Calculated properties

dissociation of adsorbed RhCl3 into adsorbed RhCl2 and Cl on CH3-precovered Rh(111) (7.0 CH3 per nm²), supercell area of 1.01 nm² by harmonic transition-state theory on rev-vdW-DF2 (remark: this method missed its lab check on clean surfaces' barriers; the saddle has no imaginary mode on a rigid slab; may be too fast, as any rise to the separated fragments isn't counted) → decadic logarithm of the forward rate coefficient in s⁻¹ at 200 °C 5.5, decadic logarithm of the forward rate coefficient in s⁻¹ at 300 °C 6.7, decadic logarithm of the forward rate coefficient in s⁻¹ at 400 °C 7.5, log10 of the reactive sticking probability at 300 °C, assuming no blocking by the layer 0.0
MgZnO2 in Pmc21, Cr on Mg's site, an ordered alloy by DD-RSH-CAM (remark: a further charge may be stable; this method missed its lab check) → max. stable charge state q 2 e, lowest stable charge state 0.00 e
monoclinic hafnium oxide, Al replacing Hf adjacent to W replacing Hf, charge state +1 by r²SCAN → Bader charge of one O atom 1.0 Å from the defect center -1.24 e, Bader charge of one O atom 1.7 Å from the defect center -1.17 e, Bader charge of one O atom 2.3 Å from the defect center -1.43 e, Bader charge of one O atom 2.5 Å from the defect center -1.16 e, Bader charge of one O atom 2.6 Å from the defect center -1.43 e, Bader charge of one O atom 2.9 Å from the defect center (lower value of the 2 types at that distance) -1.39 e
glassy Ga2O3, Ga atom (bonded to 5 O; 3.87 Å from the defect) at interstitial H (charge -1; as a hydroxyl; nearest metals Ga at 2.4 Å, Ga at 2.5 Å, Ga at 2.7 Å, Ga at 2.9 Å and Ga at 3.2 Å) by r²SCAN (remark: not checked against measurements; a learned potential made the glass; metals trap two of the electrons; includes a lasting rearrangement of the glass; without the cell's charged background, about 0.2 eV higher per unit of positive charge; with the core hole its sign may differ) → initial-state Ga 1s core-level shift (CLS) from the mean Ga binding energy in the defect-free film -0.79 eV, change in the atom's initial-state Ga 1s binding energy on introducing the defect -0.85 eV
reaction Si2H6* → 2 SiH3* on Si-terminated tetragonal MoSi2(112) precovered with 3.6 (Cp) per nm², supercell area of 1.65 nm² by harmonic transition-state theory on optB88-vdW//rev-vdW-DF2 (remark: the same calculation in rev-vdW-DF2 missed its lab check on clean surfaces' barriers; the layer rearranges into a higher form than its reference, and a lower one may exist; the barrier may be too high, as the path starts above the reactants' lowest state; the search may have missed a lower arrangement of the layer) → lg(k_rev/s⁻¹) at 300 °C, site-normalised, unit coverages -0.6
amorphous In-Ga-Zn oxide (In:Ga:Zn = 2:3:1), Ga atom (bonded to 4 O; 2.68 Å from the defect) at interstitial H (charge -1; as a hydroxyl; nearest metals Zn at 2.3 Å, Zn at 2.4 Å, In at 2.6 Å, Ga at 2.6 Å and Ga at 2.7 Å) by LAK on r²SCAN geometries (remark: such values missed their lab check; a learned potential made the glass; metals trap two of the electrons, and in HSE06 such forms are almost never as stable as charge +1; includes a lasting rearrangement of the glass) → nuclear quadrupole coupling constant C_Q of ⁷¹Ga 8.5 MHz
zinc-blende gallium antimonide in F-43m, Ga antisite on the Sb site adjacent to Te replacing Sb, ground-state structure at each charge state q by HSE (remark: not checked against measurements) → relaxation volume in charge state -1 with the Fermi level at the valence band maximum -3.8 Å3, ΔV_rel (q = -1, EF = EC) -28.4 Å3, min. slope of formation energy vs. (001) biaxial tensile strain across orientational variants of the defect, q = -1, EF = VBM 13 meV/%, (dE_f/dε_∥)_max over orientations, (001) biaxial strain, tension positive, q = -1, EF = E_VBM 18 meV/%, rate of change of the formation energy with uniaxial-stress tensile strain along [110], q = -1, Fermi energy at the valence band edge, lowest value over orientations 5 meV/%, max. dE_f/dε over orientations (uniaxial stress ∥ [110], tensile ε > 0, q = -1, EF = E_VBM) 8 meV/%
amorphous Si2N2O with 1.7 NH2, 3.4 OH and 3.4 NH per nm², reaction NH2* + H2S → SH* + NH3 (surface group's replacement), 1.18 nm² cell by HSE06-D3(BJ)//r²SCAN+rVV10 (remark: its edge-sharing tetrahedra may be unusually reactive; one patch of a glass that a learned potential made) → calculated final-state band gap Eg of the thin slab (with surface states, without any gas-phase product) 5.26 eV, highest occupied level of the slab relative to the vacuum level after the reaction and removal of any gaseous product -6.53 eV, lowest unoccupied energy level of the product slab with respect to vacuum, without any gaseous by-product -1.27 eV
CO2 adsorbed on the Ir (100) facet by rev-vdW-DF2 → closest O(ads)–Ir(surf) contact 2.13 Å, closest C(ads)–Ir(surf) contact 2.04 Å, longest oxygen-carbon bond length in the adsorbate 1.37 Å
rock-salt Al0.75Sc0.25N co-doped with 2.08 at.% Ca and 2.08 at.% Si (cation basis), cell and ions relaxed to zero stress, single Al34Sc12SiCaN48 SQS cell by GGA-PBEsol (remark: not checked against measurements) → unit-cell edge length a 4.186 Å
4H-silicon carbide, Os replacing Si, 4H polytype, charge +2, spin 1, on the quasi-cubic site of Si, about C3v symmetry, nucleus: Si with 4 C at 1.86 to 1.94 Å, 3.11 Å from the atom with the most spin, mean of 3 alike by HSE → Voronoi atomic spin population ρ 0.027 electrons, spin-up minus spin-down s occupation in the atom's PAW sphere 0.005 electrons, p-orbital spin population in the atom's PAW sphere 0.016 electrons, integrated d spin density inside the atomic PAW sphere 0.002 electrons
gas-phase bond fission of WFCl4 yielding WCl4 + F by CCSD(T)//ωB97X-D3(BJ) (remark: not checked against measurements) → ΔE_diss(0 K) 4.29 eV